First-principles data

a-In-Ga-O (cation ratio In:Ga = 1:1), Ga atom (bonded to 4 O; 3.22 Å from the defect) at interstitial H (charge -1; as H on metal; nearest metals In at 1.8 Å, In at 2.2 Å, In at 2.5 Å, Ga at 3.0 Å and Ga at 3.2 Å)
functional: r2SCAN
remark: not checked against measurements; a learned potential made the glass; usually not the lowest form at this charge; without the cell's charged background, about 0.2 eV higher per unit of positive charge; with the core hole its sign may differ
initial-state Ga 1s binding-energy shift (relative to its element's mean in the defect-free film): -0.12 eV
initial-state Ga 1s binding-energy shift (relative to the same atom without the defect): -0.03 eV

chd adsorbed on Ir(111) precovered with 1.9 (EtCp) per nm², 1.61 nm² cell, chd: 1,3-cyclohexadiene
functional: optB88-vdW//rev-vdW-DF2
remark: the same calculation in rev-vdW-DF2 missed its lab check on clean surfaces
adsorption energy (negative if bound): -2.05 eV